Calculated properties

carbon (100) surface (#227), bulk cut at a 0.89 Å interplanar gap to give a 19.6 Å slab, surface reconstructed within a 2.52 Å by 5.03 Å cell, at the C atom lying farthest out by r²SCAN → net Bader charge -0.05 e
initially bare monoclinic HfO2(-111), then modified (O replaced by 2 Cl: 0.8 per nm²), recoil ejection of HfCl from the surface, kick along the outward normal to the group HfCl as a whole with ligands that it shared with its neighbours, which has 6 Hf-O and 1 Cl-Hf bonds to the surface and whose Hf lies 2.45 Å below the highest atom, 1.31 nm² cell at 0 K, one trajectory after a recoil of 19.76 eV, the departing fragment being the kicked atoms with any ligands that hung on them, less any that have broken away by r2SCAN molecular dynamics → force opposing the fragment's departure at 13.88 fs 6.27 eV/Å, force opposing the fragment's departure at 25.47 fs 6.02 eV/Å, force opposing the fragment's departure at 40.42 fs 5.14 eV/Å, force opposing the fragment's departure at 56.65 fs 3.30 eV/Å, force opposing the fragment's departure at 73.54 fs 2.88 eV/Å, force opposing the fragment's departure at 93.47 fs 1.56 eV/Å
amorphous InGaZnO_x (In/Ga/Zn molar ratio 2/1/2), Zn atom (with a share of the trapped electrons; neighbours O at 1.91 and 1.97 Å; nearest metal Ga at 2.49 Å; 1.5 Å from the defect) at an O vacancy (charge 0; the missing O was bonded to 2 In, 1 Ga and 1 Zn; nearest metals Zn at 1.5 Å, Ga at 1.6 Å, In at 2.7 Å, In at 2.7 Å and Zn at 3.2 Å) by r²SCAN (remark: a learned potential made the glass) → change in atomic-sphere s occupancy Δns (same atom, with the defect minus without) 0.12
Ti(NMe2)4 (TDMAT) adsorbed on the pristine Pd(111) surface, molecular adsorption, coverage 0.95 nm⁻² by rev-vdW-DF2 (remark: the same calculation in r2SCAN+rVV10 missed its lab check) → binding energy to the surface (negative if bound) -2.55 eV
Hf on Si's site near the interface of HfO2 on Si(001), 1.3 Å into the Si from interface 2, the lower (001) face of Si against HfO2, at a site bonded to 4 Si by r²SCAN (remark: one site in one model; shallow levels aren't counted; includes a wider rearrangement of the stack; its depth differs with its charge) → stable charge state at the Si VBM 2 e, thermodynamically stable charge state for EF at the Si CBM 0.00 e
amorphous In-Ga oxide (In:Ga = 1:5), O atom (bonded to 2 In and 1 Ga; 2.59 Å from the defect) at an O vacancy (charge +2; the missing O was bonded to 1 In and 2 Ga; nearest metals Ga at 2.1 Å, Ga at 2.3 Å, In at 2.4 Å, Ga at 3.1 Å and Ga at 3.2 Å) by HSE06 on r2SCAN geometries (remark: such values missed their lab check; a learned potential made the glass; includes a lasting rearrangement of the glass) → ¹⁷O C_Q 4.94 MHz
reaction Al(N(CH3)2)(acac)* → Al(N(CH3)2)* + acac* on Al-terminated Ni2Al3(10-11), acac: acetylacetonate by rev-vdW-DF2 (remark: this method missed its lab check) → energy barrier for the surface reaction from the adsorbed initial state 1.21 eV
dissociation HCHO* → CH2* + O* on the Mo(110) surface precovered with 1.1 toluene molecules per nm², slab cell with a surface area of 1.75 nm² by RPBE//rev-vdW-DF2 (remark: the clean surface's cell may differ in width) → transition-state destabilization relative to the clean surface, both energies referenced to the gas (positive = less stable) 0.00 eV